Computed values

* Hg3PCl3 (P-3m1): r2SCAN+rVV10 volume 26.2 Å³ per atom